First-principles data

| Crystal | Symmetry | System | Functional | Surface energy [J/m2] |
|---|---|---|---|---|
| Au5In3Rb2 | #72 | (021) surface plane | r²SCAN | 0.44 |
| FeGeMn | #164 | (0001) surface plane | r²SCAN | 1.18 |
| CHf4N3 | #166 | (01-18) surface plane | r²SCAN | 1.74 |
| UMg3Ni8 | R3m | (0001) surface | r²SCAN | 1.81 |